Computed values

the product complex of the gas-phase ligand exchange TiH2CpCl + SiH4 → TiH3Cp + SiH3Cl (calculated as a singlet) was studied in PW6B95-D3(BJ)//ωB97X-D3(BJ) (remark: not checked against measurements), where its H − H(separated reactants) at 298 K equals 51.3 kJ mol⁻¹. the reactant complex of the gas-phase abstraction W((CH3)3CN)2(N(CH3)2)2 + H → W(CH3C(CH2)(CH3)N)((CH3)3CN)(N(CH3)2)2 + H2 (doublet) was studied in PW6B95-D3(BJ)//ωB97X-D3(BJ) (remark: not checked against measurements), where its H − H(separated reactants) at 298 K equals -45.3 kJ mol⁻¹. the RhF6···CH3CH2OH precursor complex on the gas-phase protolysis pathway to Rh(CH3CH2O)F5 + HF (S = 3/2) was studied in r2SCAN-D4//ωB97X-D3(BJ) (remark: not checked against measurements), where its H − H(separated reactants) at 298 K equals -83.4 kJ mol⁻¹. Within ωB97M-V//ωB97X-D3(BJ), an intermediate of the gas-phase ligand exchange MgCp2 + AlCl3 → MgCpCl + AlCpCl2 (singlet, with both the old and the new bonds) (remark: not checked against measurements) is found to have a H − H(separated reactants) at 298 K of -118.8 kJ mol⁻¹. Within PW6B95-D3(BJ)//ωB97X-D3(BJ), the reactant complex of the gas-phase ligand exchange Mo(CH2CHCH2)Cp(CO)2 + Al(CH3)3 → Mo(CH3)Cp(CO)2 + Al(CH2CHCH2)(CH3)2 (singlet) (remark: not checked against measurements) is found to have a H − H(separated reactants) at 298 K of -26.9 kJ mol⁻¹. Within r2SCAN-D4//ωB97X-D3(BJ), an intermediate of the gas-phase ligand exchange Ir(hfac)(CO)2 + Si2H6 → IrH(CO)2 + CF3C(O)CHC(CF3)OSiH2SiH3 (singlet, whose only reacting bonds are the old Ir-O and the new Ir-H; hfac: hexafluoroacetylacetonate) (remark: not checked against measurements) is found to have a H − H(separated reactants) at 298 K of -45.9 kJ mol⁻¹. the entrance-channel complex of the protolysis In(CH3)3(g) + CH3C(O)OH(g) → In(CH3C(O)O)(CH3)2(g) + CH4(g) (calculated as a singlet) was studied in PW6B95-D3(BJ)//ωB97X-D3(BJ) (remark: not checked against measurements), where its H − H(separated reactants) at 298 K equals -47.4 kJ mol⁻¹. the reactant complex of the gas-phase protolysis Ga(C2H5)2Cl + HCl → Ga(C2H5)Cl2 + C2H6 (singlet) was studied in PBE0-D3(BJ)//ωB97X-D3(BJ) (remark: not checked against measurements), where its H − H(separated reactants) at 298 K equals -27.7 kJ mol⁻¹. the product complex of the gas-phase ligand exchange Rh(Me-amd)(CO)2 + Zn(C2H5)2 → Rh(C2H5)(CO)2 + Zn(Me-amd)(C2H5) (singlet; Me-amd: N,N'-dimethylacetamidinate) was studied in r2SCAN-D4//ωB97X-D3(BJ) (remark: not checked against measurements), where its H − H(separated reactants) at 298 K equals -117.8 kJ mol⁻¹. the reactant complex of the gas-phase protolysis Hf(N(CH3)2)3Cp + CH3OH → Hf(N(CH3)2)3(CH3O) + CpH (singlet) was studied in ωB97M-V//ωB97X-D3(BJ) (remark: not checked against measurements), where its H − H(separated reactants) at 298 K equals -31.0 kJ mol⁻¹. Within ωB97M-V//ωB97X-D3(BJ), the pre-reaction complex of the gas-phase ligand exchange Ga(CH3)F2 + Al(CH3)3 → Ga(CH3)2F + Al(CH3)2F (calculated as a singlet) (remark: not checked against measurements) is found to have a H − H(separated reactants) at 298 K of -48.9 kJ mol⁻¹. Within r2SCAN-D4//ωB97X-D3(BJ), an intermediate of the gas-phase ligand exchange between ZrCl4 and Al(N(CH3)2)3 giving Zr(N(CH3)2)Cl3 and Al(N(CH3)2)2Cl (singlet state, old and new bonds both present) (remark: not checked against measurements) is found to have a H − H(separated reactants) at 298 K of -172.2 kJ mol⁻¹. Within r2SCAN-D4//ωB97X-D3(BJ), the pre-reaction complex of the gas-phase ligand exchange RuO(CH3)2F2 + Al(CH3)3 → RuO(CH3)3F + Al(CH3)2F (calculated as a singlet) (remark: not checked against measurements) is found to have a H − H(separated reactants) at 298 K of -55.5 kJ mol⁻¹. Within PBE0-D3(BJ)//ωB97X-D3(BJ), the Ta(CH3O)5···Cl pre-reaction complex for gas-phase abstraction leading to Ta(CH3O)4(HCHO) + HCl (S = 1/2) (remark: not checked against measurements) is found to have a H − H(separated reactants) at 298 K of -97.3 kJ mol⁻¹. Within PBE0-D3(BJ)//ωB97X-D3(BJ), the reactant complex of the gas-phase abstraction Ir(MeCp)(chd) + O → Ir(cyclo[CH2CHCHCHCHCH])(MeCp) + OH (triplet; chd: 1,3-cyclohexadiene) (remark: not checked against measurements) is found to have a H − H(separated reactants) at 298 K of -180.2 kJ mol⁻¹. Within PBE0-D3(BJ)//ωB97X-D3(BJ), the reactant complex of the gas-phase protolysis MoHCp2(OH) + H2O → MoCp2(OH)2 + H2 (singlet) (remark: not checked against measurements) is found to have a H − H(separated reactants) at 298 K of -44.6 kJ mol⁻¹.